DFT results

## Ti on Si's site near the interface of nitrided SiO2 on the polar faces of 4H-SiC, interface 1, nitrided SiO2 against the Si face ((0001)) of 4H-SiC, 3.1 Å into the 4H-SiC
HISS results
remark: one site in one model; shallow levels aren't counted
stable charge state in the p-type limit (E_F at the top of the 4H-SiC valence band): 0.00 e
equilibrium charge state at E_F = E_C in 4H-SiC: -1 e

## bare C54-TiSi2(001), surface Ti atom (bonded to 8 Si, and to N of the adsorbate; 0.2 Å above the adsorbate-free surface's top heavy atom) beside intact adsorbed Zr(NMe2)4, coverage 0.64 per nm²
r2SCAN ΔSCF on r2SCAN+rVV10 geometries results
remark: its lab check passed, but had no case like this; the thin slab distorts; the surface is metastable, as it has a lower form; its calibration, in a metal, may not carry over; a bond of the surface opens
BE(Ti 2p3/2) relative to the Fermi edge with single-line experimental calibration: 454.05 eV

## SrO-terminated tetragonal SrTiO3 (001), bare before modification, with 5.0 O/nm² substituted by 2 F each, simulation cell with a 1.21 nm² cross-section parallel to the surface
r2SCAN+rVV10 results
remark: a rebuilt layer, which a real surface needn't reach
number of cleaved back bonds in the supercell: 13

## Mo vacancy in C11b-MoSi2(112) (Si termination), outermost atoms shifted to the lowest-energy configuration found without enlarging the as-cut cell
PBEsol + transition-state theory with r2SCAN vibrations results
remark: the same calculation in r2SCAN missed its lab check on pure metals' adatoms; its lowest form is Si vacancy plus Mo vacancy plus Si adatom; a lower path may exist; a lower form of the defect may exist; may depend on the cell's size; may not be converged with the cell's size; this form of the face wouldn't be stable in equilibrium; an unusually large prefactor, for which the harmonic approximation is untested
lg D_defect (D in cm²/s, 300 °C, along [11-1]): -38.4
log10(δD_s / cm³ s⁻¹) at 100 °C along [11-1], stoichiometric crystal: -86.7
log10(δD_s / cm³ s⁻¹) at 300 °C along [11-1], stoichiometric crystal: -58.5
log10(δD_s / cm³ s⁻¹) at 400 °C along [11-1], stoichiometric crystal: -50.7